Formula & Space group & Case & Theory & Result \\
\hline
ReMoS4 & Cm & - & optB88-vdW & ΔH_f -0.78 eV atom⁻¹ \\
GeSiO4 & Cmmm & +2.4% uniaxial strain along [001], other dimensions held & rigid-ion Morse (force field) & lowest zone-center optical phonon frequency (negative if imaginary) 90.85 cm^-1 \\
SnSi3O8 & C2 & - & PBE0@PBE & computed band gap 6.20 eV \\
Zn2CdMgO4 & P3m1 & - & GW (G0W0@PBE) & computed E_g (direct) 1.192 eV \\